{"compound": "SrPb5Te6", "space_group": "P-31m", "method": "LDA (VWN)", "remark": "doubtful: it includes the strain energy of another functional's geometry", "mixing energy relative to SrTe and PbTe in the P63/mmc structure [meV atom⁻¹]": 1.203}